Calculated properties

Crystal	Case	Method	Remark	Result
the gas-phase dissociative electron attachment e⁻ + WF6(NHMe2) → WF5(NHMe2) + F⁻	-	r2SCAN-D4//ωB97X-D3(BJ)	not checked against measurements	thermochemical threshold at 0 K 1.06 eV
(100) surface of β-ZrF₄	reaction Zr(C2H5)2* + F* + C2H6(g) → Zr(C2H5)3* + HF(g) at a top Zr atom (originally bonded to 6 F), simulation cell with a 1.54 nm² cross-section parallel to the surface	HSE06-D3(BJ)//r2SCAN+rVV10	not checked against measurements	energy change on ligand uptake 3.51 eV